Simulation summary

compound	space group	theory	volume [Å³ per atom]
Al3In3Ga2P2As6	#8	r²SCAN	24.2
PdCu4Au2	#115	EAM (force field)	14.8
Cs2AuMnBr6	#139	GGA-PBEsol	31.7
Eu2CuAu3Ge4	C222	SevenNet-l3i5 (machine-learned potential)	20.6
InSn3	#194	GGA-PBEsol	26.1
In6NP4As	#146	r2SCAN+D3(BJ)-ATM	23.8
Nb2TaVGe4Sb4	I4mm	GGA-PBEsol	18.3
Nb6PtGa	#139	r²SCAN	17.3